Simulation summary

Q: What does r²SCANh give for rhombohedral perovskite GaLaO3 (applied [0001]–[1-100] shear of +1.8%)?
A: The calculated smallest direct gap is 5.466 eV.
Measurements on unstrained GaLaO3 (orthorhombic perovskite, Pnma) find a band gap of 4.4 eV.